DFT (PBEsol) gives N substituting for S (next to 1 Co and 3 Ni) in FeCoNi4S8 (I-4m2) (1 in 16) an average DOS within approximately ±0.4 eV of the Fermi level of 0.512 states/eV per atom.
r2SCAN meta-GGA predicts that indium incorporated on the tin sublattice in antiperovskite Y3SnC (1-in-8 replacement) has an average DOS within approximately ±0.4 eV of the Fermi level of 0.401 states/eV per atom.
MS0 predicts that Hf substituting for In in φ-AgIn2 (I4/mcm) (1 in 16) has an average DOS within approximately ±0.4 eV of the Fermi level of 0.409 states/eV per atom.
DFT-LDA gives SnSi15 (No. 156) an average DOS within approximately ±0.4 eV of the Fermi level of 0.079 states/eV per atom.
DFT (PBEsol) gives palladium incorporated on the copper sublattice (site 2 of 3) in AgCu5 (No. 65) (1-in-30 replacement) an average DOS within approximately ±0.4 eV of the Fermi level of 0.294 states/eV per atom.
r2SCAN meta-GGA predicts that C substituting for N (next to 6 V) in NbVN2 (P-6m2) (1 in 24) has an average DOS within approximately ±0.4 eV of the Fermi level of 0.337 states/eV per atom.
DFT (PBEsol) predicts that a neutral nitrogen vacancy (next to 3 Nb and 3 Ta) in ZrTa2NbN4 (No. 187) (supercell of 32 atoms) has an average DOS within approximately ±0.4 eV of the Fermi level of 0.349 states/eV per atom.
HSE06 hybrid DFT gives a neutral titanium vacancy (site 1 of 3) in Zr5Ti3N8 (No. 10) (supercell of 32 atoms) an average DOS within approximately ±0.4 eV of the Fermi level of 0.259 states/eV per atom.
DFT (PBEsol) gives TiMoC2 (R-3m) an average DOS within approximately ±0.4 eV of the Fermi level of 0.348 states/eV per atom.
r2SCAN meta-GGA gives TiNb8 (I4/mmm) an average DOS within approximately ±0.4 eV of the Fermi level of 1.418 states/eV per atom.
r2SCAN meta-GGA gives HfZr3C2N2 (No. 12) an average DOS within approximately ±0.4 eV of the Fermi level of 0.263 states/eV per atom.
HSE06 hybrid DFT gives selenium incorporated on the indium sublattice in Bi2Te3-type In2Te3 (No. 166) (1-in-14 replacement) an average DOS within approximately ±0.4 eV of the Fermi level of 0.147 states/eV per atom.
r2SCAN+rVV10 predicts that neutral sulfur on the tellurium site in PtSTe (No. 12) (supercell of 36 atoms) has an average DOS within approximately ±0.4 eV of the Fermi level of 0.248 states/eV per atom.
r2SCAN meta-GGA predicts that Sb substituting for Te (site 1 of 2) in ScInTe2 (R3m) (1 in 14) has an average DOS within approximately ±0.4 eV of the Fermi level of 0.128 states/eV per atom.
r2SCAN meta-GGA predicts that Hf4CuAg3Ge8 (No. 121) has an average DOS within approximately ±0.4 eV of the Fermi level of 0.357 states/eV per atom and a ΔH_mix relative to HfCuGe2 (P4/nmm) and HfAgGe2 (P4/nmm) of 15.29 meV per atom.
DFT (PBEsol) gives rocksalt CuO an average DOS within approximately ±0.4 eV of the Fermi level of 0.720 states/eV per atom.
r2SCAN meta-GGA predicts that tantalum incorporated on the molybdenum sublattice (site 2 of 2) in K2Mo3As3 (No. 187) (1-in-12 replacement) has an average DOS within approximately ±0.4 eV of the Fermi level of 0.450 states/eV per atom.
DFT-LDA predicts that neutral iron on the palladium site (next to 4 Hf and 8 Pd) in HfFePd6 (No. 123) (supercell of 32 atoms) has an average DOS within approximately ±0.4 eV of the Fermi level of 0.760 states/eV per atom, a spin polarization around the Fermi energy of -46.80 %, a total magnetic moment per cell of 20.04 μB and a maximum atom-resolved spin moment of 3.323 μB.
r2SCAN meta-GGA predicts that Ba3ScRu2O9 (P-3m1) has an average DOS within approximately ±0.4 eV of the Fermi level of 0.476 states/eV per atom and a maximum atom-resolved spin moment of 1.465 μB.
r2SCAN meta-GGA predicts that neutral palladium on the strontium site in SrPd3P (No. 12) (supercell of 30 atoms) has an average DOS within approximately ±0.4 eV of the Fermi level of 0.478 states/eV per atom.
MS0 predicts that platinum incorporated on the tin sublattice in D019 Ti3Sn (Pt doping level: 8.33%) (remark: doubtful: the average over energy may be far from the value at the Fermi level itself, and can even change the other way) has an average DOS within approximately ±0.4 eV of the Fermi level of 1.089 states/eV per atom.
MS1 predicts that TiCu6GeSe8 (I-4m2) has an average DOS within approximately ±0.4 eV of the Fermi level of 0.529 states/eV per atom.
HSE06 hybrid DFT predicts that tin incorporated on the indium sublattice in Au3Ag7In2 (No. 10) (1-in-4 replacement) has an average DOS within approximately ±0.4 eV of the Fermi level of 0.269 states/eV per atom.
optB88-vdW predicts that Ba3PdSn3 (No. 2) has an average DOS within approximately ±0.4 eV of the Fermi level of 0.598 states/eV per atom.